First-principles data

## zinc-blende CdTe, Gd$_\text{Cd}$
r2SCAN+rVV10 results
QTAIM charge of the Gd atom with the defect in the +1 charge state: 1.74 e